Simulation summary

compound & space group & case & theory & result \\
\hline
orthorhombic W₅Pt₃ & Cmmm & (221) surface & RPBE & N adsorption energy (RPBE) -2.09 eV \\
rhombohedral CuAl₃₁O₄₈ & R3 & - & r2SCAN & formation energy from the elements -3.22 eV per atom \\
monoclinic Ba₄CaMgSi₈B₄O₂₈ & Cm & (11-1) surface & r2SCAN & surface energy γ 1.18 J/m² \\
cubic MgAg₇ & Fm-3m & - & r2SCAN & formation energy from the elements -0.05 eV per atom \\